Computed values

| Formula | System | Functional | IP [eV] |
|---|---|---|---|
| (001)-oriented α-cesium perrhenate surface | 7.3 Å thick layer | PBEsol | 7.37 |